CdZn₂S₃ in R3 (-2% biaxial strain in the (0001) plane) was studied in Stillinger-Weber (force field), where its volume equals 21 Å³/atom.